First-principles data

triclinic Ga₂ZnTe₂Se₂ in P1 by r²SCAN+rVV10 and r²SCAN (remark: signs depend on the cell's orientation) => piezoelectric stress coefficient (e31) 0.02 C/m², piezoelectric stress coefficient (e32) -0.02 C/m², piezoelectric stress coefficient (e33) 0.00 C/m², piezoelectric stress coefficient (e34) 0.03 C/m², piezoelectric stress coefficient (e35) 0.03 C/m², piezoelectric stress coefficient (e36) -0.07 C/m²
monoclinic Zr₂SrF₁₀ in C2/c, positive charge carriers (holes) by HSE06+SOC (remark: The holes are so heavy that they may hop rather than move in bands, which the calculation assumes) => Seebeck coefficient at 300 K (doping 1e+18 per cm³) 751 μV/K, Seebeck coefficient at 300 K (doping 1e+19 per cm³) 552 μV/K, Seebeck coefficient at 300 K (doping 1e+20 per cm³) 355 μV/K, Seebeck coefficient at 300 K (doping 1e+21 per cm³) 162 μV/K
dolomite (calcium magnesium carbonate), at T = 300 K by r²SCAN => lattice thermal conductivity (a) 7.7 W/(m K), lattice thermal conductivity (b) 7.7 W/(m K), lattice thermal conductivity (c) 6.3 W/(m K); vs observed: thermal conductivity 4.7 W/(m K) (dolomite, single crystal, in the basal plane, 298 K), thermal conductivity 4.3 W/(m K) (dolomite, single crystal, along c, 298 K)
Na2Li2B2O5 in Cmcm by r²SCAN => isochoric specific heat at 298 K 1.11 J/(g K)
trigonal GaSiO₃ in P3̄1m by HSE => electronic permittivity 3.21, refractive index 1.79, birefringence 0.052, reflectance below the gap 0.081, electronic polarisability 5.79 Å³ per formula unit
monoclinic AsOF in Cc, electrons in the conduction band by r²SCAN+SOC => Seebeck coefficient at 900 K (doping 1e+18 per cm³) -753 μV/K, Seebeck coefficient at 900 K (doping 1e+19 per cm³) -555 μV/K, Seebeck coefficient at 900 K (doping 1e+20 per cm³) -359 μV/K, Seebeck coefficient at 900 K (doping 1e+21 per cm³) -177 μV/K
monoclinic CrYOTe₂ in C2/m, at T = 300 K by r²SCAN (remark: metallic, and in good metals electrons carry most of the heat; the lattice part leaves out scattering by electrons, so may be too high) => lattice thermal conductivity (a) 2.9 W/(m K), lattice thermal conductivity (b) 5.1 W/(m K), lattice thermal conductivity (c) 1.8 W/(m K)
AgHg2InTe4 in I-42m by r²SCAN+rVV10 (remark: may be too low, without LO-TO splitting) => highest phonon frequency 171 cm-1